First-principles data

We ran DFT-PBEsol on In at the Ge position in GeO4Si (space group Cmmm, no. 65) (-2.25% (001) epitaxial strain ({001} in tetragonal indexing), dopant fraction 1/4) and found that its unit-cell parameter a is 5.926 angstrom, its b is 5.991 angstrom, its cell parameter along the c axis is 2.908 angstrom, its average bond length at the dopant site (6 nearest neighbors) is 2.022 angstrom and its relative change in volume per atom is 2.959 %.

When CdLiSn (space group P63/mmc, no. 194) is calculated with DFT-PBEsol, the unit-cell parameter a is 4.825 angstrom and the cell parameter along the c axis is 6.491 angstrom.

When AsGa3Sb2 (space group P3m1, no. 156) (biaxial ε∥ = +3% in (0001) ∥ {111}_cubic) is calculated with DFT (LDA), the unit-cell parameter a is 4.308 angstrom and the cell parameter along the c axis is 10.10 angstrom.

When 2H-SnS2 (space group P-3m1) is calculated with PBE+D3(BJ), the unit-cell parameter a is 3.667 angstrom, the cell parameter along the c axis is 5.799 angstrom, the ρ_calc is 4.495 g/cm3, the ⟨dNN⟩ is 2.582 angstrom and the mean interlayer spacing ⟨d⟩ is 5.799 angstrom. Measurements on it find a = 3.645 Å (CdI2 type (C6)) and a density of 4.5 g/cm³ (hexagonal).

We ran DFT-PBEsol on O substituting for N (site 1 of 4) in GeSi2N4 (space group P21/m) (1 in 16) and found that its unit-cell parameter a is 7.801 angstrom, its b is 2.963 angstrom, its cell parameter along the c axis is 7.946 angstrom, its average bond length at the dopant site (3 nearest neighbors) is 1.888 angstrom and its relative change in volume per atom is 1.711 %.

When Ca substituting for Sr in Sr2NiTeO6 (space group I4/m) (1 in 10) is calculated with DFT-r2SCAN (remark: not the ground state), the unit-cell parameter a is 5.538 angstrom, the cell parameter along the c axis is 8.022 angstrom, the average bond length at the dopant site (8 nearest neighbors) is 2.631 angstrom and the relative change in volume per atom is -0.556 %.

We ran DFT-r2SCAN on ScTaO4 (space group I-4m2) and found that its unit-cell parameter a is 3.933 angstrom, its cell parameter along the c axis is 10.28 angstrom, its ρ_calc is 6.057 g/cm3, its ⟨dNN⟩ is 1.994 angstrom and its average bond length from Ta to its 6 closest atoms is 1.987 angstrom.

When K2SeBr6 (space group I4/mmm) is calculated with DFT-PBE, the unit-cell parameter a is 7.565 angstrom, the cell parameter along the c axis is 10.68 angstrom, the ρ_calc is 3.460 g/cm3, the ⟨dNN⟩ is 2.862 angstrom and the average bond length from K to its 12 closest atoms is 3.781 angstrom.

We ran DFT-PBEsol on Cl6Cs2GeHg (space group Amm2, no. 38) and found that its unit-cell parameter a is 10.46 angstrom, its b is 7.476 angstrom and its cell parameter along the c axis is 7.504 angstrom.

When CN2NbTa2 (space group Amm2, no. 38) is calculated with DFT-PBE, the unit-cell parameter a is 2.929 angstrom, the b is 9.226 angstrom, the cell parameter along the c axis is 5.227 angstrom, the ρ_calc is 11.63 g/cm3, the ⟨dNN⟩ is 2.105 angstrom and the average bond length from Nb to its 3 closest atoms is 2.067 angstrom.

We ran DFT-PBEsol on mercury chromium sulfide (HgCr2S4) (space group I41/amd, no. 141) and found that its unit-cell parameter a is 7.189 angstrom and its cell parameter along the c axis is 10.16 angstrom.

We ran DFT-PBE on Ge at the P position in As2Ga3P (space group Cm, no. 8) (sublattice concentration 1/6) and found that its unit-cell parameter a is 6.961 angstrom, its b is 12.03 angstrom, its cell parameter along the c axis is 6.972 angstrom, its average bond length at the dopant site (4 nearest neighbors) is 2.444 angstrom and its relative change in volume per atom is 0.830 %.